ordered Mg0.5Zn1.5RhSi (P3m1, no. 156) by r²SCAN → average volume per atom 14.9 Å³/atom
Au4In3Sn (I4/mmm, no. 139) by r²SCAN → mean Au Bader volume 26.4 Å3, mean In Bader volume 19.1 Å3, mean Sn Bader volume 20.6 Å3